DFT results

## Ti$_{3}$Pd$_{5}$ in P4/mmm, r2SCAN structure
r2SCAN with spin–orbit coupling results
remark: the lattice has imaginary phonons at 295 K in one or more functionals
mean Fermi velocity: 4.03 ×10⁵ m/s

## Sc$_{2}$Ni$_{2}$In in P4/mbm, r2SCAN structure
HSE06 results
mean Fermi velocity: 5.94 ×10⁵ m/s

## LuRhGe in Pnma, r2SCAN structure, axes b < a < c
r2SCAN with spin–orbit coupling results
mean Fermi velocity: 4.40 ×10⁵ m/s

## D019 Al3Y in P63/mmc, r2SCAN structure
HSE06 results
mean Fermi velocity: 7.85 ×10⁵ m/s

## BaTaSe3 in P63/mmc, r2SCAN structure
r2SCAN with spin–orbit coupling results
remark: without dispersion, so weakly bound layers or chains may lie too far apart
mean Fermi velocity: 4.57 ×10⁵ m/s

## NbNiAs in Pnma, r2SCAN structure, axes b < a < c
HSE06 results
mean Fermi velocity: 5.57 ×10⁵ m/s

## SrAlGe in P$\bar{6}$m2, r2SCAN structure
LAK results
remark: the lattice has imaginary phonons at 295 K in one or more functionals
mean Fermi velocity: 6.60 ×10⁵ m/s

## W$_{5}$Si$_{3}$ in I4/mcm, r2SCAN structure
r²SCAN results
mean Fermi velocity: 4.29 ×10⁵ m/s